Calculated properties

- single Cu adatom on Ta(110) with 0.25 ML Sn substituted into the top layer: r²SCAN+rVV10 (remark: not checked against measurements; the added element's arrangement is assumed) adatom migration barrier for hopping in the most favourable direction 0.761 eV, exchange diffusion barrier with a surface atom 1.137 eV
- isolated Cu adatom on Cu(111) with 0.25 ML of Ni substituted into the surface layer: r²SCAN+rVV10 (remark: not checked against measurements; the added element's arrangement is assumed) adatom migration barrier for hopping in the most favourable direction 0.198 eV
- one copper adatom on a 1×1 commensurate platinum overlayer two atomic layers thick on Ir(111): r²SCAN+rVV10 (remark: not checked against measurements; the added element's arrangement is assumed) adatom migration barrier for hopping in the most favourable direction 0.164 eV
- a single Mo adatom on Nb(100): r²SCAN+rVV10 (remark: this method missed its lab check on barriers) adatom migration barrier for hopping in the most favourable direction 1.219 eV
- single Ru adatom on Co(0001) with 0.25 ML Bi substituted into the top layer: RPBE (remark: not checked against measurements; the adatom is metastable, as it's lower once it enters or rearranges the surface; the added element's arrangement is assumed) adatom migration barrier for hopping in the most favourable direction 0.547 eV, exchange diffusion barrier with a surface atom 0.460 eV
- a single F adatom on bare β-Mo2N(001): r²SCAN+rVV10 (remark: this method missed its lab check on barriers; the slab's magnetism may be an artefact) adatom migration barrier for hopping in the most favourable direction 0.361 eV
- a single Ru adatom on W(110) with Ge in a quarter of its top layer: r²SCAN+rVV10 (remark: not checked against measurements; the added element's arrangement is assumed) adatom migration barrier for hopping in the most favourable direction 0.835 eV, exchange diffusion barrier with a surface atom 0.213 eV
- isolated Cl adatom on the clean, Ti-terminated TiN(111) surface: RPBE (remark: the same calculation in r2SCAN+rVV10 missed its lab check on barriers; the program warned about an electronic state; the slab's magnetism may be an artefact) adatom migration barrier for hopping in the most favourable direction 0.251 eV
- single Ru adatom on Ru(0001), with a full layer of H in fcc hollows: RPBE (remark: the same calculation in r2SCAN+rVV10 missed its lab check on barriers; the adatom is metastable, as it's lower once it enters or rearranges the surface; it has partly or wholly broken a bond of the surface; functionals disagree on its spin) adatom migration barrier for hopping in the most favourable direction 0.388 eV
- one Cu atom adsorbed on (2×1)-O/Mo(110) with 1/2 ML O at 3-fold hollow sites: RPBE (remark: the same calculation in r2SCAN+rVV10 missed its lab check on barriers) adatom migration barrier for hopping in the most favourable direction 0.262 eV, hopping diffusion barrier along the second easiest direction 1.286 eV
- a single Au adatom on Pd(111): r²SCAN+rVV10 (remark: this method missed its lab check on barriers; the slab's magnetism may be an artefact) adatom migration barrier for hopping in the most favourable direction 0.132 eV
- single Cu atom adsorbed on the pristine β-Si3N4(0001) surface: HSE06//r²SCAN+rVV10 (remark: the same calculation in r2SCAN+rVV10 missed its lab check on barriers; the surface is metastable, as it has a lower form) adatom migration barrier for hopping in the most favourable direction 0.562 eV